First-principles data

r2SCAN predicts that NaLuO₂ (C2, No. 5) has a volume of 12.6 Å³ per atom.
HSE (33% exact exchange) defect and phase energies in mass action predicts that GaP–AlP alloy (5% AlP) doped with Zn to 10^18.4 cm⁻³, grown at 1000 °C, anion share 0.55 and a hydrogen partial pressure of 10^−1 bar, with a post-growth anneal at 475 °C has a log₁₀ of the solubility C_sol in cm⁻³ of 19.62 and a supersaturation in energy terms of -0.553 eV.
PBE predicts that Hf2GaSb3 (P-4m2) has a ΔH_f of -0.44 eV per atom.
r2SCAN predicts that the Oᵢ defect in TiNiGe (Pnma, No. 62) has a binding energy for single-O insertion of 1.62 eV, a relaxation volume of one O interstitial of 9.0 Å3 and a change in total magnetic moment of the cell on adding one O atom of 0.00 μ_B.
r2SCAN predicts that In in Si(001) under −4% strain exposed to Cl at Δμ_Cl = −0.12 eV has a surface free energy of 0.513 J m⁻², a potential at the clearing threshold of -0.921 eV, a distance in chemical potential to a phase boundary of 0.80 eV and a ΔE (segregation) of -0.880 eV.
r2SCAN predicts that O3-NaScO2 (R-3m) has an electronic part of the relative permittivity at the r²SCAN level of 3.56.
PBE gives CsLa₂Au₂Si₄ (P6̄m2, No. 187) (no spin) a volume of 25.6 Å³ per atom.
r2SCAN predicts that rock-salt PuAs has a volume of 26.5 Å³ per atom.
r2SCAN predicts that Ba₃PbNd₈Pd₄O₂₀ (Pnc2, No. 30) (remark: 4f moments left out) has a net spin moment of 0.00 μB per atom.
r2SCAN gives SiO2: α-quartz with 1 O and 1 P added, and 1 Si removed, in charge state +1, structure 0089a8 an E − E_start of -0.27 eV.
r2SCAN gives HoOF (P4̄3m, No. 215) a volume of 13.0 Å³ per atom.
a learned potential, which relaxed it where DFT didn't predicts that CsCaPt₅Bi₂ (P4/mmm, No. 123) has a MLIP-relaxed volume of 23.07 Å³ per atom, a formation energy of the structure optimised solely with a machine-learnt potential of -0.396 eV per atom and a MLIP E_hull (MLIP-relaxed structure) of 52 meV per atom.